DFT results

1. Si_Ga+H near the a-SiO2/a-InGaZnO4 interface (model 2), 4.2 angstroms inside the InGaZnO4 (amorphous) from interface 1: HSE06 (remark: one site in one model) total spin magnetization in charge state +2 0.00 μ_B
2. near-interface H-decorated C_Si defect in the polar-face SiO2/4H-SiC stack, 5.8 Å deep in 4H-SiC, interface 1, Si-face (0001) 4H-SiC/SiO2: HSE06 (remark: one site in one model) total spin magnetization in charge state -1 0.00 μ_B